{"compound": "3C-SiC", "space_group": "F-43m", "system": "Ir on Si's site, net spin 0 μB at charge +1 and 1 μB at charge 0", "method": "r2SCAN + one-dimensional multiphonon theory with HSE06 coupling", "remark": "other routes probably dominate; such values missed their lab check badly, and real capture can be far faster", "σ_p (direct multiphonon, 300 K, q = 0) [cm²]": 1.2e-22}